DFT results

When the neutral Zn vacancy (V_Zn) (site 5 of 5) in CdZn5SSe5 in Cm (36-atom cell, from the pure elements) is calculated with LDA (remark: doubtful: it includes the strain energy of another functional's geometry), the E_f is 3.5 eV.
We ran HSE06 on the V8Ru (101) surface in I4/mmm (11.2 Å film) and found that its electronic density of states near the Fermi level (within about 0.2 eV) is 0.877 states/eV per atom.